[DFT (r2SCAN)] cinnabar-type CdTe, ruthenium-for-cadmium substitution, 1 in 12: total spin magnetic moment of the cell = 2 μ_B, largest on-site spin moment = 1.549 μ_B
[DFT (LDA)] Fe2NbBa3O9 (space group P-3m1), neutral barium-site vacancy (site 1 of 2), 30-atom cell: total spin magnetic moment of the cell = 14.94 μ_B, largest on-site spin moment = 2.951 μ_B
[DFT (r2SCAN)] MnSr2Ge2O7 (space group P-42_1m), nitrogen-for-oxygen substitution (site 2 of 3), 1 in 28: total spin magnetic moment of the cell = 19 μ_B, largest on-site spin moment = 4.168 μ_B
[r2SCAN+D3(BJ)] TiAl4GeO10 (space group Amm2), neutral aluminum-site vacancy (site 2 of 2), 48-atom cell: total spin magnetic moment of the cell = 3 μ_B, largest on-site spin moment = 0.696 μ_B
[OFR2] WUB4 (space group Cmmm), neutral uranium antisite on the tungsten site, 24-atom cell (remark: doubtful): total spin magnetic moment of the cell = 1.452 μ_B
[DFT (r2SCAN)] Al7P5As2 (space group Cm), neutral aluminum-site vacancy (site 1 of 7), 42-atom cell: total spin magnetic moment of the cell = 3 μ_B, largest on-site spin moment = 0.367 μ_B
[hybrid DFT (HSE06)] ordered Ga0.8Al0.2Sb (space group Cm), neutral gallium-site vacancy (site 3 of 4), 30-atom cell (remark: doubtful: a hybrid seldom loses a moment, so this one has probably kept a false state from its start): total spin magnetic moment of the cell = 0.000 μ_B, largest on-site spin moment = 0.000 μ_B
[AM05] PtK3H5 (space group P4/mbm), lithium-for-platinum substitution, 1 in 4: total spin magnetic moment of the cell = 1 μ_B, largest on-site spin moment = 0.227 μ_B
[rVV10+U] Cu2MnSiSe4 (space group Pmn21), Ga substituting for Si, 1 in 4: total spin magnetic moment of the cell = 19 μ_B, largest on-site spin moment = 4.502 μ_B
[DFT-PBEsol] ilmenite TiNiO3 (space group R-3), manganese-for-titanium substitution, 7.14% Mn (remark: not the ground state): total spin magnetic moment of the cell = 31 μ_B, largest on-site spin moment = 2.583 μ_B
[vdW-DF2] TiFr4Se4 (space group I-42m), neutral francium-site vacancy, 36-atom cell (remark: doubtful: the moment doesn't fit the electron count, so bands are partly filled on this k-mesh): total spin magnetic moment of the cell = 0.606 μ_B, largest on-site spin moment = 0.082 μ_B
[r2SCAN+rVV10] monoclinic Sr2SiO4, iridium-for-silicon substitution, 1 in 4: total spin magnetic moment of the cell = 3 μ_B
[DFT-PBEsol] KAgRuCl6 (space group P312), Se substituting for Cl, 16.7% Se: total spin magnetic moment of the cell = 1 μ_B, largest on-site spin moment = 0.492 μ_B
[DFT (LDA)] SrSiO3 (space group Pm-3m), iridium-for-silicon substitution, 25% Ir: total spin magnetic moment of the cell = 1 μ_B, largest on-site spin moment = 0.494 μ_B
[r2SCAN+rVV10] τ-Al3Co20B6, bromine-for-boron substitution, 1 in 6 (remark: doubtful): total spin magnetic moment of the cell = 23.89 μ_B
[DFT (r2SCAN)] AlGa4ScN6 (space group P3m1), neutral nitrogen-site vacancy (site 4 of 6), 36-atom cell: total spin magnetic moment of the cell = 1 μ_B, largest on-site spin moment = 0.159 μ_B
[DFT (r2SCAN)] Cs2N3Br (space group P4/mbm), neutral nitrogen-site vacancy (2-fold site), 24-atom cell: total spin magnetic moment of the cell = 1 μ_B, largest on-site spin moment = 0.187 μ_B
[PBEsol+D3(BJ)] SnSrK2Br6 (space group R3), neutral bromine-site vacancy (site 1 of 2), 30-atom cell: total spin magnetic moment of the cell = 1 μ_B, largest on-site spin moment = 0.710 μ_B
[OFR2] Ti3GeO8 (space group P-4m2), Ta substituting for Ti (site 1 of 2), 1 in 12 (remark: doubtful: the moment doesn't fit the electron count, so bands are partly filled on this k-mesh): total spin magnetic moment of the cell = 0.553 μ_B, largest on-site spin moment = 0.080 μ_B
[DFT (LDA)] monoclinic ZrO2 (space group P21/c), Mo substituting for Zr, 1 in 8: total spin magnetic moment of the cell = 0.000 μ_B, largest on-site spin moment = 0.000 μ_B
[DFT (LDA)] Cd5PbS6 (space group Pm), phosphorus-for-sulfur substitution (site 1 of 6), 1 in 12 (remark: doubtful): total spin magnetic moment of the cell = 0.000 μ_B, largest on-site spin moment = 0.000 μ_B
[TM] URb2O4 (space group I4/mmm), neutral rubidium-site vacancy, 35-atom cell (remark: doubtful: the moment doesn't fit the electron count, so bands are partly filled on this k-mesh): total spin magnetic moment of the cell = 0.633 μ_B, largest on-site spin moment = 0.029 μ_B
[DFT-PBEsol] antifluorite Li2O, beryllium-for-lithium substitution, 1 in 32 (remark: doubtful: the moment doesn't fit the electron count, so bands are partly filled on this k-mesh): total spin magnetic moment of the cell = 0.704 μ_B, largest on-site spin moment = 0.007 μ_B
[r2SCAN+D3(BJ)-ATM] ZnS (space group Cm), silicon-for-sulfur substitution (site 4 of 5), 1 in 20 (remark: doubtful): total spin magnetic moment of the cell = 0.222 μ_B, largest on-site spin moment = 0.054 μ_B